Compound & Case & Theory & Remark & Minimum N-Hf distance between adsorbate N and surface Hf [angstrom] & Largest change in Sn-N bond length on adsorption [angstrom] & Largest change in C-N bond length on adsorption [angstrom] & Largest change in C-H bond length on adsorption [angstrom] \\
\hline
Sn(NMe2)4 adsorbed on fluorinated monoclinic HfO2(-111), with 18.3 F per nm² & coverage 0.76 per nm², intact & r2SCAN+rVV10 & the surface is metastable, as it has a lower form; a bond of the surface opens & 2.26 & 0.106 & 0.040 & -0.016 \\